First-principles data

Mg₈TiSi₃O₁₆ [No. 6] was studied in PBEsol, where its E_onset (α = 10 μm⁻¹) equals 5.146 eV, its R at 589 nm equals 8.546 %, its n at 589 nm equals 1.826, its extinction coefficient k at 589 nm equals 0.000, its n at 193 nm equals 2.242 and its extinction coefficient k at 193 nm equals 0.545.
SbAlO₃ [No. 8] was studied in r²SCAN, where its atomic volume equals 12 Å3/atom.
Y₄Li₂InGa [No. 166] was studied in LDA, where its calculated bandgap equals 0.0 eV.
SnGe₃ [No. 156] was studied in r²SCAN, where its density of states within about 0.2 eV of the Fermi energy equals 0.159 states/eV per atom.
In₃GaAs₄ [No. 139] (-0.8% equibiaxial strain in (001)) was studied in PBEsol, where its density of states within about 0.2 eV of the Fermi energy equals 0.540 states/eV per atom, its strain energy Es equals 1.600 meV/atom and its mean in-plane stress (negative in compression) equals -1.462 GPa.
Within PBEsol, Fe₂PtNi₃ [No. 123] (remark: without LO-TO splitting) is found to have a highest phonon wavenumber at q = 0 (without LO–TO splitting) of 287 1/cm.
Within HSE06, IrNi₃Si₂ [No. 187] (remark: doubtful: it includes the strain energy of another functional's geometry) is found to have an E_f of -0.5 eV/atom.
Within HSE06, B₄SbAsP₂ [No. 6] is found to have an atomic volume of 13 Å3/atom.
W₅MoN₆ [No. 156] ((0001)-plane biaxial strain: +2%, cell clamped out of plane) was studied in r²SCAN, where its mean nearest-neighbor separation equals 2.003 Å, its shortest center-to-vertex distance in the N coordination polyhedron equals 1.982 Å and its distance from nitrogen to the furthest atom in its first coordination sphere equals 2.094 Å.
ScGe2GaTe5 [P3m1] was studied in r2SCAN+rVV10, where its density equals 5.996 g/cc, its mean nearest-neighbor separation equals 2.848 Å, its lattice parameter a equals 4.120 Å and its average nearest-neighbor distance at the 6-coordinate Ga site equals 2.924 Å.
Within PBEsol, Rh₃Pt₄ [No. 71] (under 2 GPa pressure) is found to have a calculated bandgap of 0.0 eV.
RuIn₃ [No. 136] (+3% equibiaxial strain in (110)) was studied in PBEsol, where its atomic volume equals 23 Å3/atom.